When Ba₄SrFeW₂O₁₂ (space group C2/m) (element: Sr) is calculated with harmonic phonons in HSE06 (with PBEsol+U's Born charges), the HSE06 frequency of the softest zone-centre optic mode (negative when imaginary) is 50 cm⁻¹, the ω_max(Γ) (HSE06, no LO-TO splitting) is 846 cm⁻¹, the minimum phonon frequency over cell-doubling q-points from HSE06 (negative values denote imaginary frequencies) is 39 cm⁻¹, the minimum phonon frequency ω_min from the HSE06 hybrid functional (negative if imaginary, otherwise 0) is 0 cm⁻¹, the upper limit of the phonon spectrum calculated with HSE06 is 846 cm⁻¹ and the HSE06 mean phonon frequency ⟨ω⟩ is 290 cm⁻¹. When ScHf2Ir2PtSnBiTe (space group Imm2) is calculated with r2SCAN with the gap of HSE06, with independent particles, the film extinction coefficient at 365 nm is 2.46 and the 365 nm refractive index (RI) of the film is 3.94. We ran r2SCAN+U on GaCrVO₄Br (space group C2/m) and found that its shear modulus is 52 GPa and its elastic modulus (E) is 131 GPa. We ran GGA-PBEsol on Fe2MnGa (space group P4/mmm) and found that its intrinsic (phonon-limited) resistivity along the easy transport direction at 300 K is 20.02 micro-ohm cm, its mean spin polarization of the phonon-limited electrical conductivity is 54 %, its magnitude of the mean phonon-limited current spin polarization is 54 % and its maximum spin polarization of the phonon-limited current over all directions is 65 %. We ran r2SCAN+rVV10 on SiSe2 (space group I-42d) and found that its formation enthalpy is -0.5 eV/atom. In the lab, SiSe2 (phase not stated) shows a formation enthalpy of -177.6 kJ/mol, or -0.6136 eV/atom (single crystal, 298.15 K, fluorine combustion calorimetry). When the platinum gallium telluride PtGa₂Te₄ (space group P-3m1) is calculated with HSE06+D3, the theoretical density is 7.74 g cm⁻³ and the formation energy with respect to competing phases is 60 meV atom⁻¹. When the hafnium silicide HfSi (space group Cmcm) is calculated with r²SCAN, the bulk modulus B0 is 161 GPa. When 2H-SiC (space group P6₃mc) (temperature: 300) is calculated with HSE, the κL,c (300 K, BTE, HSE06) is 481.70 W m⁻¹ K⁻¹. Measurements on SiC (6H, P63mc) find a thermal conductivity of 273 W/(m K) (single crystal, along c, 300 K, semi-insulating). We ran r²SCAN on MnSi₃P₅ (space group P1) (remark: without LO-TO splitting) and found that its highest-frequency Γ mode without LO–TO splitting is 498 cm⁻¹. We ran r2SCAN, without spin-orbit coupling, over all directions on NH₄GaSiO₄ (space group Pna2₁) and found that its electron effective mass is 0.46 m_0. We ran r²SCAN on a (10-17) slab of Sr-Cu-Be compound SrCu₂Be (space group R-3m) and found that its electron work function is 3.1 eV. We ran r2SCAN+U on KFe₂SbO₆ (space group R-3) (temperature: 300) (remark: without scattering by spins) and found that its phonon thermal conductivity κph in the direction where it is highest, from the Boltzmann equation with r2SCAN+U at 300 K is 7.65 W m⁻¹ K⁻¹, its directionally averaged isotopically pure lattice thermal conductivity κ_lat at 300 K from the Boltzmann transport equation with r²SCAN+U is 5.58 W m⁻¹ K⁻¹, its r2SCAN+U phonon thermal conductivity in the a direction at 300 K from Boltzmann transport theory is 7.65 W m⁻¹ K⁻¹, its b-axis lattice thermal conductivity κl at T = 300 K from Boltzmann transport theory at the r²SCAN+U level is 7.65 W m⁻¹ K⁻¹ and its lattice thermal conductivity along the c axis at 300 K (BTE, r2SCAN+U) is 1.39 W m⁻¹ K⁻¹.